According to GGA-PBEsol, MgZnSnHgTe$_{4}$ (space group C2, No. 5) has an atomic volume of 35 Å^3/atom.